DFT results

MnPtCr₂O₈ (Cmmm) by r2SCAN+U -> maximum ρλ over the transport axes 57.8 ×10⁻¹⁶ Ω m², transport spin polarization 100 %